Simulation summary

DFT (r2SCAN) predicts that an O atom (bonded to 1 In, 2 Ga and 1 Zn; 3.83 Å from the defect) at an O vacancy holding one H (charge -1; as H on metal; the missing O was bonded to 1 In, 1 Ga and 1 Zn; nearest metals In at 1.8 Å, Zn at 1.9 Å, Ga at 2.1 Å, In at 2.7 Å and In at 3.5 Å) in amorphous InGaZnO4 (remark: not checked against measurements; a learned potential made the glass; it may ionize in a larger cell; metals trap two of the electrons, and in HSE06 such forms are almost never as stable as charge +1; without the cell's charged background, about 0.2 eV higher per unit of positive charge; with the core hole its sign may differ) has an initial-state O 1s core-level binding energy shift relative to the O average in the defect-free film of -0.02 eV and a ΔE_B(O 1s, initial state) with respect to the same site in the defect-free cell of -0.20 eV.